According to ωB97M-V//ωB97X-D3(BJ), the pre-reaction complex of the gas-phase insertion Ta(CH3)3Cl2 + GeH2 → Ta(GeH2Cl)(CH3)3Cl (in the singlet electronic state) (remark: not checked against measurements) has a ΔH_298 with respect to the isolated reactants of -104.7 kJ mol⁻¹.
According to r2SCAN-D4//ωB97X-D3(BJ), an intermediate of the gas-phase ligand exchange Ir(EtCp)(cod) + AlCl3 → Ir(cod)Cl + Al(EtCp)Cl2 (singlet, with both the old and the new bonds; cod: 1,5-cyclooctadiene) (remark: not checked against measurements) has a ΔH_298 with respect to the isolated reactants of -40.6 kJ mol⁻¹.
According to PBE0-D3(BJ)//ωB97X-D3(BJ), the reactant complex of the gas-phase abstraction W((CH3)3CN)2(N(CH3)2)2 + CH3 → W(CH3C(CH2)(CH3)N)((CH3)3CN)(N(CH3)2)2 + CH4 (2S+1 = 2) (remark: not checked against measurements) has a ΔH_298 with respect to the isolated reactants of -10.0 kJ mol⁻¹.
At the ωB97M-V//ωB97X-D3(BJ) level, the reactant adduct of the vapor-phase abstraction step Al(C2H5)3 + Br → Al(C2H4)(C2H5)2 + HBr (2S+1 = 2) (remark: not checked against measurements) shows a ΔH_298 with respect to the isolated reactants of -165.7 kJ mol⁻¹.
At the r2SCAN-D4//ωB97X-D3(BJ) level, the reactant complex of the gas-phase oxidative addition IrCp + NH3 → IrH(NH2)Cp (triplet spin state) (remark: not checked against measurements; strong spin-orbit coupling is left out) shows a ΔH_298 with respect to the isolated reactants of -163.1 kJ mol⁻¹.
According to PW6B95-D3(BJ)//ωB97X-D3(BJ), the reactant complex of the gas-phase oxidative addition Rh(Me-amd)(CO)2 + N2H4 → Rh(Me-amd)(NH2)2(CO)2 (singlet; Me-amd: N,N'-dimethylacetamidinate) (remark: not checked against measurements) has a ΔH_298 with respect to the isolated reactants of -15.5 kJ mol⁻¹.
According to r2SCAN-D4//ωB97X-D3(BJ), the exit-channel complex of the gas-phase SnCl2 + BBr3 → SnBrCl + BBr2Cl ligand exchange (in the singlet electronic state) (remark: not checked against measurements) has a ΔH_298 with respect to the isolated reactants of -45.3 kJ mol⁻¹.
According to PW6B95-D3(BJ)//ωB97X-D3(BJ), the reactant complex of the gas-phase protolysis SnCl2 + H2O2 → Sn(OOH)Cl + HCl (singlet) (remark: not checked against measurements) has a ΔH_298 with respect to the isolated reactants of -62.9 kJ mol⁻¹.
According to PW6B95-D3(BJ)//ωB97X-D3(BJ), the pre-reaction complex of the gas-phase insertion RhCl(CO)2 + SiHCl → Rh(SiHCl2)(CO)2 (in the singlet electronic state) (remark: not checked against measurements) has a ΔH_298 with respect to the isolated reactants of -208.4 kJ mol⁻¹.
At the PW6B95-D3(BJ)//ωB97X-D3(BJ) level, the entrance-channel complex of the gas-phase SiH2ClCH3 + Al(CH3)3 → SiH2(CH3)2 + Al(CH3)2Cl exchange reaction (in the singlet electronic state) (remark: not checked against measurements) shows a ΔH_298 with respect to the isolated reactants of -31.3 kJ mol⁻¹.
According to PBE0-D3(BJ)//ωB97X-D3(BJ), the reactant complex of the gas-phase ligand exchange MoO2(C2H5)Cl + Zn(C2H5)2 → MoO2(C2H5)2 + Zn(C2H5)Cl (singlet) (remark: not checked against measurements) has a ΔH_298 with respect to the isolated reactants of -23.0 kJ mol⁻¹.
According to ωB97M-V//ωB97X-D3(BJ), an intermediate of the gas-phase ligand exchange Hf(N(CH3)2)4 + SiH2Cl2 → Hf(N(CH3)2)3Cl + SiH2ClN(CH3)2 (in the singlet state, with the new bonds and those yet to be cleaved) (remark: not checked against measurements) has a ΔH_298 with respect to the isolated reactants of -56.4 kJ mol⁻¹.
According to PW6B95-D3(BJ)//ωB97X-D3(BJ), the gas-phase Sc(N(CH3)2)3·CH3 complex preceding the abstraction that gives Sc(CH3NCH2)(N(CH3)2)2 and CH4 (2S+1 = 2) (remark: not checked against measurements) has a ΔH_298 with respect to the isolated reactants of -80.4 kJ mol⁻¹.
At the ωB97M-V//ωB97X-D3(BJ) level, the reactant complex of the gas-phase abstraction Al(CH3CH(CH3)O)(CH3)2 + NH2 → Al(CH3CH(CH3)O)(CH2)(CH3) + NH3 (2S+1 = 2) (remark: not checked against measurements) shows a ΔH_298 with respect to the isolated reactants of -119.4 kJ mol⁻¹.
At the r2SCAN-D4//ωB97X-D3(BJ) level, the post-reactive complex in the gas-phase reaction of WOF4 with HBr to give WOBrF3 and HF (in the singlet electronic state) (remark: not checked against measurements) shows a ΔH_298 with respect to the isolated reactants of -5.6 kJ mol⁻¹.
According to r2SCAN-D4//ωB97X-D3(BJ), the exit-channel complex of the gas-phase SnHCl3 + AlH3 → SnH2Cl2 + AlH2Cl ligand exchange (in the singlet electronic state) (remark: not checked against measurements) has a ΔH_298 with respect to the isolated reactants of -149.5 kJ mol⁻¹.
According to ωB97M-V//ωB97X-D3(BJ), the product complex of the gas-phase ligand exchange ReCl5 + SiH3N(CH3)2 → Re(N(CH3)2)Cl4 + SiH3Cl (triplet) (remark: not checked against measurements; strong spin-orbit coupling is left out) has a ΔH_298 with respect to the isolated reactants of -123.9 kJ mol⁻¹.
At the r2SCAN-D4//ωB97X-D3(BJ) level, an intermediate of the gas-phase protolysis Ru(C2H5)Cp(CO)2 + CH3CH(CH3)OH → Ru(CH3CH(CH3)O)Cp(CO)2 + C2H6 (singlet, in which the incoming O or N is bound to a CO's carbon, off the path) (remark: not checked against measurements) shows a ΔH_298 with respect to the isolated reactants of 48.0 kJ mol⁻¹.
According to PW6B95-D3(BJ)//ωB97X-D3(BJ), the reactant complex of the gas-phase ligand exchange Pt(acac)2 + Al(CH3)2Cl → Pt(acac)Cl + Al(acac)(CH3)2 (singlet; acac: acetylacetonate) (remark: not checked against measurements; a run didn't converge) has a ΔH_298 with respect to the isolated reactants of -82.8 kJ mol⁻¹.
According to PW6B95-D3(BJ)//ωB97X-D3(BJ), the entrance-channel complex of the gas-phase GaHF2 + AlH3 → GaH2F + AlH2F exchange reaction (in the singlet electronic state) (remark: not checked against measurements) has a ΔH_298 with respect to the isolated reactants of -85.8 kJ mol⁻¹.
At the PBE0-D3(BJ)//ωB97X-D3(BJ) level, an intermediate of the gas-phase reaction Ru(C2H5)Cp(CO)2 + C6H5OH → Ru(OC6H5)Cp(CO)2 + C2H6 (singlet, in which the incoming O or N is bound to a CO's carbon; second reactant: a molecular model of a phenolic hydroxyl; surface modeled: an oxidised carbon mask, or a resist) (remark: not checked against measurements) shows a ΔH_298 with respect to the isolated reactants of 65.6 kJ mol⁻¹.
According to PW6B95-D3(BJ)//ωB97X-D3(BJ), the reactant complex of the gas-phase ligand exchange Cu(dmap)2 + SiH3N(CH3)2 → Cu(N(CH3)2)(dmap) + SiH3OCH(CH2N(CH3)2)(CH3) (doublet; dmap: 1-dimethylamino-2-propoxide) (remark: not checked against measurements) has a ΔH_298 with respect to the isolated reactants of -27.7 kJ mol⁻¹.
According to ωB97M-V//ωB97X-D3(BJ), the entrance-channel complex of the gas-phase WO2(CH3O)Cl + CH3OH → WO2(CH3O)2 + HCl protolysis (in the singlet electronic state) (remark: not checked against measurements) has a ΔH_298 with respect to the isolated reactants of -55.4 kJ mol⁻¹.
At the r2SCAN-D4//ωB97X-D3(BJ) level, the pre-abstraction complex for Ga(C2H5)3 + CH3 → Ga(CH3CH)(C2H5)2 + CH4 (gas phase) (2S+1 = 2) (remark: not checked against measurements) shows a ΔH_298 with respect to the isolated reactants of -24.5 kJ mol⁻¹.